ωB97X-D3(BJ) gives gaseous PMe2(iPr)⁺ (doublet, cation of: isopropyldimethylphosphine) a zero-point energy of 4.647 eV. ωB97X-D3(BJ) gives gaseous P(O)H (name: hydridooxophosphorus) a zero-point energy of 0.277 eV. ωB97X-D3(BJ) gives gaseous GaBr3(PMe3)⁻ (doublet, anion of: tribromo(trimethylphosphine)gallium) a zero-point energy of 3.196 eV. ωB97X-D3(BJ) gives gaseous ZnMe(NiPr2) (name: (diisopropylamido)(methyl)zinc) a zero-point energy of 6.280 eV. ωB97X-D3(BJ) predicts that gaseous CHFClI (name: chlorofluoroiodomethane) has a zero-point energy of 0.569 eV, a lowest harmonic wavenumber of 198 cm-1 and a highest harmonic wavenumber of 3179 cm-1. ωB97X-D3(BJ) predicts that gaseous Ir(hfac)(CO) (name: carbonyl(hexafluoroacetylacetonato)iridium) has a zero-point energy of 2.110 eV. ωB97X-D3(BJ) predicts that gaseous YBr2⁺ (singlet, cation of: yttrium dibromide) has a zero-point energy of 0.044 eV. ωB97X-D3(BJ) gives gaseous Rh(SiH3)(CO)4⁻ (doublet, anion of: tetracarbonyl(silyl)rhodium) a zero-point energy of 1.481 eV. ωB97X-D3(BJ) predicts that gaseous Ir(EtCp)(C2H4)2⁻ (doublet, anion of: (ethylcyclopentadienyl)bis(ethylene)iridium) (remark: the ion is at best metastable) has a zero-point energy of 6.689 eV. ωB97X-D3(BJ) predicts that gaseous SiCl2(PH3)⁻ (doublet, in loosely held pieces, anion of: dichloro(phosphine)silicon) has a zero-point energy of 0.762 eV, a lowest harmonic wavenumber of 43 cm-1 and a highest harmonic wavenumber of 2490 cm-1. ωB97X-D3(BJ) gives gaseous ZrCl3(NCO)⁺ (doublet, cation of: trichloro(isocyanato)zirconium) a zero-point energy of 0.421 eV, a lowest harmonic wavenumber of 22 cm-1 and a highest harmonic wavenumber of 1974 cm-1. ωB97X-D3(BJ) gives gaseous BeF⁺ (singlet, cation of: beryllium monofluoride) a zero-point energy of 0.088 eV and a harmonic wavenumber of 1418 cm-1. ωB97X-D3(BJ) gives gaseous Cu(acac)(CNMe)⁻ (doublet, anion of: (acetylacetonato)(methyl isocyanide)copper) (remark: the ion is at best metastable) a zero-point energy of 4.277 eV. ωB97X-D3(BJ) predicts that gaseous NbEtF4⁻ (doublet, anion of: ethyltetrafluoroniobium) has a zero-point energy of 1.941 eV. ωB97X-D3(BJ) predicts that gaseous TaF3(NH2)⁻ (singlet, anion of: amidotrifluorotantalum) has a zero-point energy of 0.831 eV, a lowest harmonic wavenumber of 94 cm-1 and a highest harmonic wavenumber of 3687 cm-1. ωB97X-D3(BJ) gives gaseous Hf(NMe2)2(OH)2 (name: bis(dimethylamido)dihydroxohafnium) a zero-point energy of 5.114 eV. ωB97X-D3(BJ) predicts that gaseous AlMe(OAc)⁺ (singlet, cation of: (acetato)(methyl)aluminium) has a zero-point energy of 2.409 eV. ωB97X-D3(BJ) predicts that gaseous Y(iPr-fmd)⁺ (doublet, cation of: (N,N'-diisopropylformamidinato)yttrium) has a zero-point energy of 5.918 eV. ωB97X-D3(BJ) predicts that gaseous RhCp(PH3) (name: (cyclopentadienyl)(phosphine)rhodium) (remark: a ground state's spin is unsure) has a zero-point energy of 3.042 eV. ωB97X-D3(BJ) predicts that gaseous LaCl3(PH3)⁺ (doublet, cation of: trichloro(phosphine)lanthanum) has a zero-point energy of 0.851 eV, a lowest harmonic wavenumber of 42 cm-1 and a highest harmonic wavenumber of 2583 cm-1. ωB97X-D3(BJ) predicts that gaseous (CF3CO)2O (name: trifluoroacetic anhydride) has a zero-point energy of 1.459 eV. ωB97X-D3(BJ) gives gaseous NbCl5(OH2) (name: aquapentachloroniobium) a zero-point energy of 0.884 eV. ωB97X-D3(BJ) predicts that gaseous Te(iPr)Cl (name: chloro(isopropyl)tellurium) has a zero-point energy of 2.599 eV. ωB97X-D3(BJ) predicts that gaseous Ru(EtCp)2 (name: bis(ethylcyclopentadienyl)ruthenium) has a zero-point energy of 7.763 eV.